{"compound": "wurtzite GaSb", "space_group": "P63mc, hexagonal", "system": "+2.25% shear strain between [1-100] and [11-20]", "method": "PET-MAD-S 1.6 (machine-learned potential)", "frequency of the lowest Γ-point optical mode (negative values denote imaginary frequencies) [cm-1]": 49.81}